Relaxed structures from a DFT study of a 6-layer stack of WSe2 in AbA BcB AbA CaC BcB CaC stacking; sites lettered from the bottom, anions in capitals

They can include metastable forms, forms that only their symmetry keeps from distorting, and reference structures, such as a clean host or a free molecule. Many lattices were held, and may come from another functional.

A free-standing sheet (12 Se and 6 W atoms), relaxed in r2SCAN+rVV10:
18
Lattice="2.8606 -1.6516 0 2.8606 1.6516 0 0 0 51" pbc="T T F"
Se 0 0 7.326
W 1.907 0 8.993
Se 0 0 10.661
Se 1.907 0 13.934
W 3.814 0 15.601
Se 1.907 0 17.268
Se 0 0 20.532
W 1.907 0 22.201
Se 0 0 23.868
Se 3.814 0 27.132
W 0 0 28.8
Se 3.814 0 30.467
Se 1.907 0 33.731
W 3.814 0 35.399
Se 1.907 0 37.067
Se 3.814 0 40.34
W 0 0 42.007
Se 3.814 0 43.674

A free-standing sheet (12 Se and 6 W atoms), relaxed in rev-vdW-DF2:
18
Lattice="2.857 -1.6495 0 2.857 1.6495 0 0 0 51" pbc="T T F"
Se 0 0 7.414
W 1.905 0 9.1
Se 0 0 10.789
Se 1.905 0 13.971
W 3.809 0 15.659
Se 1.905 0 17.347
Se 0 0 20.53
W 1.905 0 22.219
Se 0 0 23.906
Se 3.809 0 27.092
W 0 0 28.781
Se 3.809 0 30.468
Se 1.905 0 33.652
W 3.809 0 35.341
Se 1.905 0 37.029
Se 3.809 0 40.214
W 0 0 41.901
Se 3.809 0 43.588

A free-standing sheet (12 Se and 6 W atoms), relaxed in optB86b-vdW:
18
Lattice="2.855 -1.6483 0 2.855 1.6483 0 0 0 51" pbc="T T F"
Se 0 0 7.38
W 1.903 0 9.066
Se 0 0 10.756
Se 1.903 0 13.951
W 3.807 0 15.639
Se 1.903 0 17.328
Se 0 0 20.523
W 1.903 0 22.213
Se 0 0 23.901
Se 3.807 0 27.098
W 0 0 28.787
Se 3.807 0 30.475
Se 1.903 0 33.672
W 3.807 0 35.361
Se 1.903 0 37.05
Se 3.807 0 40.246
W 0 0 41.934
Se 3.807 0 43.621

A free-standing sheet (12 Se and 6 W atoms), relaxed in LDA:
18
Lattice="2.8167 -1.6262 0 2.8167 1.6262 0 0 0 51" pbc="T T F"
Se 0 0 7.76
W 1.878 0 9.429
Se 0 0 11.103
Se 1.878 0 14.18
W 3.756 0 15.852
Se 1.878 0 17.524
Se 0 0 20.61
W 1.878 0 22.284
Se 0 0 23.955
Se 3.756 0 27.043
W 0 0 28.717
Se 3.756 0 30.388
Se 1.878 0 33.475
W 3.756 0 35.148
Se 1.878 0 36.821
Se 3.756 0 39.899
W 0 0 41.571
Se 3.756 0 43.242
